Calculated properties

Q: What does hybrid DFT (HSE06) give for a titanium-for-aluminum substitution (site 3 of 5) in InAl$_5$Sb$_6$ (Pm) (1 of 10 replaced)?
A: The calculated widest band gap in the vicinity of the Fermi level is 1.136 eV, the calculated occupied-unoccupied gap is 1.136 eV, the net spin magnetic moment per cell is 1 μB and the highest spin moment of any atom is 0.981 μB.

Q: What does DFT (PBEsol) give for the ST12 germanium (100) surface (H-passivated thin film, t = 5.9 Å)?
A: The IP is 5.11 eV.